YbIn(100) (Pm-3m) grown on Ti2AlC(0001) (P63/mmc), coincidence cell 2; r²SCAN+rVV10; work of separation W_sep 3.20 J/m2; shortest interfacial contact distance 2.81 Å; contact potential difference -0.778 eV
CrO2(110) (P42/mnm) grown on B6As(10-11) (R-3m); r²SCAN+rVV10 (remark: this method failed a lab check: work of separation); work of separation W_sep 2.67 J/m2
P-3m1 Ta2C(0001) on R-3m B6P(01-12); r²SCAN+rVV10 (remark: this method failed a lab check: work of separation); work of separation W_sep 5.03 J/m2
P-6m2 NbN(10-10) on P-3m1 Ba5Nb4O15(0001); r²SCAN+rVV10 (remark: this method failed a lab check: work of separation); work of separation W_sep 0.452 J/m2
CaSe(100) (Fm-3m) grown on Ge(100) (Fd-3m); r²SCAN+rVV10; work of separation W_sep 0.854 J/m2; shortest interfacial contact distance 2.68 Å; interfacial dipole shift -1.58 eV
Au(111) (Fm-3m) grown on NaO(10-10) (P-62m); r²SCAN+rVV10 (remark: this method failed a lab check: work of separation); work of separation W_sep 0.902 J/m2
Hf3Ge(100) (P42/n) grown on Cu(100) (Fm-3m); r²SCAN+rVV10; work of separation W_sep 3.51 J/m2; shortest interfacial contact distance 2.48 Å; contact potential difference -0.884 eV
RuO2(100) (P42/mnm) grown on Cu(110) (Fm-3m); r²SCAN+rVV10; work of separation W_sep 1.89 J/m2; shortest interfacial contact distance 1.92 Å; contact potential difference 1.24 eV
Sb(01-15) (R-3m) grown on Ir2Si(001) (Pnma); r²SCAN+rVV10; work of separation W_sep 2.13 J/m2; shortest interfacial contact distance 2.59 Å; contact potential difference -0.928 eV
KCl(100) (Fm-3m) grown on CaSO4(010) (Cmcm); r²SCAN+rVV10; work of separation W_sep 0.200 J/m2; shortest interfacial contact distance 2.79 Å; interfacial dipole shift -0.345 eV
MgF2(110) (P42/mnm) grown on HfO2(100) (P42/nmc); r²SCAN+rVV10; work of separation W_sep 0.882 J/m2; shortest interfacial contact distance 2.06 Å; interfacial dipole shift 1.52 eV
RbHoS2(11-20) (R-3m) grown on Si(100) (Fd-3m), coincidence cell 3; r²SCAN+rVV10; work of separation W_sep 1.00 J/m2; shortest interfacial contact distance 2.24 Å; interfacial dipole shift -2.33 eV
Ta4AlC3(0001) (P63/mmc) grown on Cu(111) (Fm-3m), coincidence cell 2; r²SCAN+rVV10; work of separation W_sep 4.36 J/m2; shortest interfacial contact distance 2.53 Å; contact potential difference 0.0267 eV
Pt(111) (Fm-3m) grown on Nb3B2(110) (P4/mbm); r²SCAN+rVV10; work of separation W_sep 6.00 J/m2; shortest interfacial contact distance 2.61 Å; contact potential difference 0.943 eV
P-43m Cu3TaS4(110) on Pnma YScO3(100); r²SCAN+rVV10; work of separation W_sep 1.12 J/m2; shortest interfacial contact distance 1.80 Å; interfacial dipole shift 0.0479 eV
HfGe2(010) (Cmcm) grown on NbIr(100) (P4/mmm); r²SCAN+rVV10; work of separation W_sep 4.56 J/m2; shortest interfacial contact distance 2.46 Å; contact potential difference -0.780 eV